Calculated properties

| Compound | Case | Theory | Remark | ¹⁷O quadrupole coupling constant (C_Q) [MHz] |
|---|---|---|---|---|
| low-density a-InGaZnO₄ model with ρ = 4.75 g·cm⁻³ | O atom (bonded to 1 In and 2 Zn at 1.87 to 1.99 Å), pristine, quenched model 2 | r²SCAN with semicore states | such values missed their lab check; a learned potential made the glass; the sign means little, as η is near 1 | 5.73 |